Calculated properties

| crystal | symmetry | theory | result |
|---|---|---|---|
| Na3Mn2O5 | P-1, triclinic | r2SCAN+U | D_calc 4.02 g/cm3; energy relative to competing phases 30 meV per atom |
| YBi2O4I | P4/mmm, tetragonal | r2SCAN+rVV10 | theoretical min. direct gap 2.34 eV |
| RbNa7Co2O6 | C2/m, monoclinic | r²SCAN | heat of formation -1.4 eV per atom |
| CsPaSe3 | Pm-3m, cubic | PBEsol, fully quasi-harmonic | PBEsol orientation-averaged coefficient of linear thermal expansion α at 300 K in the full quasiharmonic approximation 4.6 ppm/K |
| Sr5Pb2S2I10 | P3m1, trigonal | HSE06 | theoretical E_gap 2.2 eV |
| YNiSi3 | Cmmm | r²SCAN | heat of formation -0.7 eV per atom |
| LaTiO2N | I212121 | HSE06 | theoretical E_gap 2.3 eV |
| Ag3Cu3Mn2O10 | C2/m, monoclinic | r2SCAN+U | theoretical E_gap 0.5 eV |